{"formula": "interstitial H near the a-Al2O3/a-InGaZnO4 interface", "case": "4.5 Å into the amorphous InGaZnO4 from interface 1, bonded to 1 O at charge +1, bonded to 1 Ga at charge -1", "xc": "HSE06", "remark": "one site in one model; shallow levels aren't counted; its depth differs with its charge", "stable charge across the gap of amorphous InGaZnO4 [e]": 1}
{"formula": "interstitial H near the a-HfO2/a-InGaZnO4 interface", "case": "5.4 Å into the amorphous InGaZnO4 from interface 2, bonded to 1 O at charge +1, bonded to 1 O at charge -1", "xc": "HSE06", "remark": "one site in one model; shallow levels aren't counted; its depth differs with its charge", "stable charge across the gap of amorphous InGaZnO4 [e]": 1}
{"formula": "W in place of Ga with additional H near the interface of amorphous SiO2 atop amorphous InGaZnO4 in model 2", "case": "6.8 Å into the amorphous InGaZnO4 from interface 1", "xc": "r2SCAN", "remark": "one site in one model; shallow levels aren't counted; includes a wider rearrangement of the stack", "stable charge across the gap of amorphous InGaZnO4 [e]": 4}